DFT results

r²SCAN gives one C atom replacing O in the vicinity of the bixbyite-type In2O3(001)/amorphous Al2O3 interface (2.5 Å into the bixbyite In2O3 from interface 1) (remark: one site in one model; one charge is only metastable; includes a wider rearrangement of the stack; the same calculation in HSE06 missed its lab check) a +4/+3 transition level above the VBM of bixbyite In2O3 of 2.63 eV.